First-principles data

ferroelectric orthorhombic hafnium(IV) oxide, W dopant on a Hf site, charge +1, spin 1/2, about C1 symmetry, nucleus: Hf with 7 O at 2.03 to 2.26 Å, 3.47 Å from the atom with the most spin by HSE06 hybrid DFT (remark: hardly checked against measurements for such a metal; the electron may be partly the host's own; the isotropic part lacks core polarization) → ¹⁷⁷Hf HFC principal value Aii (lowest in magnitude) 11.8 MHz, ¹⁷⁷Hf A-tensor eigenvalue of intermediate magnitude 12.4 MHz, principal component of A(¹⁷⁷Hf) with the largest absolute value 13.1 MHz
ordered Hf₀.₅Zr₀.₅O₂ in Pc, W dopant on a Hf site, polar orthorhombic phase, Hf and Zr in alternate (001) planes, charge 0, spin 1, about C1 symmetry, nucleus: Hf with 7 O at 2.05 to 2.25 Å, 3.53 Å from the atom with the most spin by HSE06 hybrid DFT (remark: hardly checked against measurements for such a metal; the isotropic part lacks core polarization) → ¹⁷⁷Hf HFC principal value Aii (lowest in magnitude) 4.94 MHz, ¹⁷⁷Hf A-tensor eigenvalue of intermediate magnitude 5.20 MHz, principal component of A(¹⁷⁷Hf) with the largest absolute value 6.08 MHz